monoclinic hafnia, Ni atom occupying a Hf lattice site (NiHf), charge -1, spin 1/2, about C1 symmetry, nucleus: O with 1 Ni at 2.02 Å and 3 Hf at 2.16 to 2.26 Å, 2.02 Å from the atom with the most spin by HSE06 (remark: the ground state is unsure) → a_iso(¹⁷O) -2.15 MHz, b(¹⁷O) in A∥ = a + 2b 5.67 MHz, quadrupolar coupling constant χ of oxygen-17 -3.84 MHz, quadrupolar asymmetry parameter η_Q 0.20, Voronoi spin population of the atom -0.039 electrons, p-orbital spin population in the atom's PAW sphere -0.034 electrons
α-quartz silica (P3_221, #154), Se atom occupying an O lattice site (SeO), charge -1, spin 1/2, about C1 symmetry, nucleus: O with 2 Si at 1.61 to 1.62 Å, 4.97 Å from the atom with the most spin by PBEsol on HSE06 geometries (remark: this charge is never the stable one) → a_iso(¹⁷O) -18.7 MHz, b(¹⁷O) in A∥ = a + 2b -1.18 MHz, quadrupolar coupling constant χ of oxygen-17 -5.49 MHz, Voronoi spin population of the atom 0.019 electrons